Calculated properties

With rev-vdW-DF2, we obtain for O2 adsorbed on Ru(0001) precovered with 1.3 PhEt per nm² (1.59 nm² cell, PhEt: ethylbenzene) (remark: an adsorbed state may be short-lived) a shortest interfacial O–Ru bond, adsorbate O to surface Ru of 1.98 Å and a length of the O–O bond in the adsorbed state of 1.47 Å.

Calculations on RuO4 on clean RuO2(110) (coverage 0.85 per nm², intact) with r2SCAN+rVV10 (remark: the slab's magnetism is unchecked; the slab's magnetism is probably much exaggerated) yield a closest bonding distance of adsorbate O to surface Ru of 1.96 Å and a largest adsorption-induced change in Ru-O bond length of 0.114 Å.